Calculated properties

With r2SCAN, we obtain for YFe2Al (space group Pmma) a states at the Fermi level of 0.49 per eV per atom.

Calculations on BaPtGaSn2 (space group I4mm) with r2SCAN yield a states at Fermi level with spin-orbit coupling of 0.31 per eV per atom.